Simulation summary

Calculations on a (111)-oriented Al₂₀GdV₂ surface (Fd3̄m) (terminated by Gd over 3 Al and, on the other side, terminated by 3 Al over 3 Al and 6 Al) with r2SCAN yield a mean surface energy of 1.09 J/m² and a mean tensile surface stress averaged over directions of 2.3 N/m.
With r2SCAN, we obtain for a (100)-oriented A15 IrV₃ surface (Pm3̄n) (terminated by a half layer of V over V₂Ir) a mean surface energy of 3.21 J/m² and a mean tensile surface stress averaged over directions of 3.1 N/m.
Calculations on a (101̄1)-oriented C14 Laves phase TbTc₂ surface (terminated by Tc over TbTc and, on the other side, terminated by TbTc over Tb) with r2SCAN yield a mean surface energy of 2.00 J/m² and a mean tensile surface stress averaged over directions of 2.4 N/m.
Calculations on the (001) surface of Y11Sn10 (I4/mmm) (ending in Y4Sn8 over 4 Y and, on the other side, ending in 4 Y over Sn) with r2SCAN yield a mean surface energy of 0.97 J/m² and a mean tensile surface stress averaged over directions of 0.6 N/m.
Calculations on a (0001)-oriented AlAuSc surface (P6̄2c) (terminated by Sc₃Au over Au and, on the other side, terminated by Au over 3 Al) with r2SCAN yield a mean surface energy of 1.62 J/m² and a mean tensile surface stress averaged over directions of 0.8 N/m.
Calculations on a (0001)-oriented Ba₆O₁₄Ru₃ surface (P3) (terminated by O over 3 Ba and, on the other side, terminated by 3 O over Ru) with r2SCAN yield a mean surface energy of 0.44 J/m² and a mean tensile surface stress averaged over directions of 0.1 N/m.
With r2SCAN, we obtain for a (111)-oriented C15 GdRh₂ surface (terminated by Rh over Gd and, on the other side, terminated by Gd over 3 Rh) a mean surface energy of 1.90 J/m² and a mean tensile surface stress averaged over directions of 2.9 N/m.
With r2SCAN, we obtain for a (100)-oriented L12 Al₃Ti surface (Pm3̄m) (terminated by 2 Al over TiAl and, on the other side, terminated by TiAl over 2 Al) a mean surface energy of 1.58 J/m² and a mean tensile surface stress averaged over directions of 2.3 N/m.
Calculations on a (0001)-oriented ε-GaTe surface (terminated by Te over Ga) with r²SCAN+rVV10 yield a mean surface energy of 0.12 J/m², a cleavage energy of 15.5 meV/Å² and a mean tensile surface stress averaged over directions of 0.1 N/m.
With r2SCAN, we obtain for a (0001)-oriented Ge₃Y₅ surface (P6₃/mcm) (terminated by 2 Y over Y₃Ge₃ and, on the other side, terminated by Y₃Ge₃ over 2 Y) a mean surface energy of 1.20 J/m² and a mean tensile surface stress averaged over directions of 0.4 N/m.
With r2SCAN, we obtain for a (101)-oriented Cu₂Ti₃Zr surface (P4mm) (terminated by Cu over Cu and ZrTi and, on the other side, terminated by 2 Ti over ZrTi) a mean surface energy of 2.21 J/m² and a mean tensile surface stress averaged over directions of 2.1 N/m.
With r²SCAN+rVV10, we obtain for a (0001)-oriented Mo₃S₈W surface (P6̄m2) (terminated by S over Mo, S, S, Mo, S, S and Mo and, on the other side, terminated by S over W) a mean surface energy of 0.20 J/m², a cleavage energy of 24.6 meV/Å² and a mean tensile surface stress averaged over directions of 0.0 N/m.